Simulation summary

Compound & Space group & System & Method & I vacancy migration barrier along the lowest-energy path [eV] \\
\hline
Mg$_{2}$SnI$_{6}$ & No. 160 & ion: I, by: vacancy, directions: 1 & r2SCAN+rVV10 (on a learned potential's structures, which DFT didn't relax again where its forces were small, with any size correction from that potential's own relaxations) & 1.09 \\